Calculations on ZnGaNbWMoO<sub>8</sub> [Cc] with r²SCAN yield a G of 91 GPa and a modulus of elasticity in tension of 238 GPa. With r²SCAN+rVV10, we obtain for Zn<sub>4</sub>Sb<sub>3</sub>Te [I-42m] a G of 4 GPa and a modulus of elasticity in tension of 11 GPa. With r²SCAN+rVV10, we obtain for Mg<sub>3</sub>H<sub>4</sub>O [P3m1] a G of 24 GPa and a modulus of elasticity in tension of 58 GPa. Calculations on ZrTi<sub>5</sub>C<sub>3</sub> [C2/m] with r²SCAN yield a G of 106 GPa and a modulus of elasticity in tension of 267 GPa. With r²SCAN, we obtain for La2Cu2In [P4/mbm] a G of 22 GPa and a modulus of elasticity in tension of 58 GPa. Calculations on Mn<sub>2</sub>Fe<sub>3</sub>Pd<sub>3</sub> [P-4m2] with r²SCAN yield a G of 45 GPa and a modulus of elasticity in tension of 124 GPa. Calculations on Na<sub>2</sub>V<sub>3</sub>O<sub>7</sub> [P-3] with r²SCAN+U yield a G of 32 GPa and a modulus of elasticity in tension of 82 GPa. With PBEsol, we obtain for SrRhGa<sub>2</sub>Al<sub>4</sub> [P4/mmm] a G of 50 GPa and a modulus of elasticity in tension of 126 GPa. With r²SCAN, we obtain for La2NiTe6 [Amm2] a G of 25 GPa and a modulus of elasticity in tension of 65 GPa. Calculations on MgV<sub>2</sub>CN<sub>2</sub> [P6<sub>3</sub>/mmc] with PBEsol yield a G of 138 GPa and a modulus of elasticity in tension of 350 GPa. With r²SCAN, we obtain for Ru<sub>4</sub>Ga<sub>4</sub>Ge<sub>4</sub>Si [Cmce] a G of 75 GPa and a modulus of elasticity in tension of 195 GPa. Calculations on Zn<sub>2</sub>SnGeAs<sub>4</sub> [I-4] with r²SCAN yield a G of 39 GPa and a modulus of elasticity in tension of 98 GPa. Calculations on beta′-MoO3 [P21/c] with r²SCAN+U yield a G of 42 GPa and a modulus of elasticity in tension of 90 GPa. With r²SCAN, we obtain for Pb6ZrO8 [P21/c] a G of 15 GPa and a modulus of elasticity in tension of 37 GPa. Calculations on tetragonal Ta<sub>5</sub>Si<sub>3</sub> with r²SCAN yield a G of 146 GPa and a modulus of elasticity in tension of 362 GPa. With r²SCAN, we obtain for Er4Pt3Ga [Pmm2] a G of 33 GPa and a modulus of elasticity in tension of 91 GPa. With r²SCAN, we obtain for CaSnTe<sub>2</sub> [R-3m] a G of 25 GPa and a modulus of elasticity in tension of 63 GPa. Calculations on CaMgScN<sub>2</sub> [P3m1] with r²SCAN yield a G of 36 GPa and a modulus of elasticity in tension of 92 GPa. Calculations on VIrGe [F-43m] with r²SCAN yield a G of 74 GPa and a modulus of elasticity in tension of 198 GPa. With r²SCAN, we obtain for AlSi [P-1] a G of 48 GPa and a modulus of elasticity in tension of 117 GPa. Calculations on rock-salt GeAs with PBEsol yield a G of 49 GPa and a modulus of elasticity in tension of 123 GPa. With r²SCAN+rVV10, we obtain for MgPtS<sub>3</sub> [R-3] a G of 39 GPa and a modulus of elasticity in tension of 104 GPa. Calculations on ScO [P63/mmc] with PBEsol yield a G of 131 GPa and a modulus of elasticity in tension of 321 GPa. With r²SCAN, we obtain for Te8S [C2] a G of 10 GPa and a modulus of elasticity in tension of 24 GPa.